DFT results

Li2Cu2In8AsP3S8 (#6)
functional: HSE06
remark: doubtful: it includes the strain energy of another functional's geometry
E_mix (ref. LiCuIn4As2S4 and LiCuIn4P2S4, both Pmn21): 0.776 meV/atom

LiCuIn4AsPS4 (#31)
functional: HSE06
remark: doubtful: it includes the strain energy of another functional's geometry
E_mix (ref. LiCuIn4As2S4 and LiCuIn4P2S4, both Pmn21): 1.224 meV/atom